Compound; Case; Functional; Remark; Workfunction [eV]
In1 Te1; Pb_In center in a sheet, Pb doping level: 25%; PBE; doubtful: the k-mesh, or the interpolation on it, may be too coarse; 4.44